Simulation summary

compound & space group & case & method & remark & result \\
\hline
Sc2Ni2Ge & Immm & +2% biaxial strain in the (010) plane & r2SCAN meta-GGA & - & lattice parameter a 4.092 angstrom; b lattice parameter 4.967 angstrom; length of lattice vector c 7.899 angstrom; crystallographic density D$_{x}$ 5.790 g/cm³; mean nearest-neighbor separation 2.515 angstrom; minimum first-shell distance around Ni 2.355 angstrom \\
In$_{7}$PAs$_{6}$ & R3m & +1% [11-20] uniaxial strain & HISS & - & calculated band gap 0.86 eV \\
InCd$_{2}$AgS$_{4}$ & I-42m & 1.5 GPa & DFT-LDA & - & calculated smallest direct gap 0.545 eV \\
PbGeSi$_{3}$ & R3m & - & vdW-DF3-opt1 & - & density of states within about 0.2 eV of the Fermi energy 0.139 states/eV per atom \\
Sc2SeS & R-3m & - & DFT (PBEsol) & without LO-TO splitting & ω$_{max}$(Γ) 355 cm-1 \\
AlGa$_{4}$As$_{5}$ & I-4 & - & DFT (PBEsol) & - & minimum optical phonon frequency ω$_{min}$ at the Γ point (imaginary modes negative) 87.10 cm-1 \\
TiZrHf$_{2}$O$_{8}$ & Cmm2 & - & HSEsol & - & volume 11.8 Å³ per atom \\
Nb$_{2}$InLuO$_{8}$ & Cm & - & DFT (PBEsol) & - & conduction-band effective mass 1.43 m₀ \\
NaCl$_{2}$F & P4/mmm & - & TASK & - & conduction-band effective mass 0.70 m₀ \\
silver dithionate (AgSO$_{3}$) & P2$_{1}$/m & - & HSE06 hybrid DFT & doubtful: this method may have relaxed the cell to another structure than the given one; without LO-TO splitting & ω$_{max}$(Γ) 1151 cm-1 \\
Sr4Te2BrCl3 & Cm & - & PET-OMat-S+D3(BJ) (machine-learned potential) & - & volume 32.3 Å³ per atom \\
InScN$_{2}$ & P2/m & - & r2SCAN meta-GGA & - & avg. NN distance at the In site (6 neighbors) 2.320 angstrom \\